formula	space group	case	functional	remark	result
GaF3(01-12) plus one GaF3 unit	-	reaction Ga(HCOO)2* + F* → GaF(HCOO)2(g) at the added Ga atom (originally bonded to 6 F), simulation cell with a 2.01 nm² cross-section parallel to the surface	HSE06-D3(BJ)//r2SCAN+rVV10	not checked against measurements; a state may be metastable	desorption energy of the etching product 3.21 eV
wurtzite aluminium nitride	#186	Na-on-Al substitution, charge +1, spin 3/2, about C3v symmetry, nucleus: Na with 4 N at 2.19 to 2.22 Å, part of the defect, 2.19 Å from the atom with the most spin	PBEsol on HSE06 geometries	-	e²qQ/h for ²³Na -0.62 MHz; spin-up minus spin-down electron count in the atom's Voronoi cell 0.076 electrons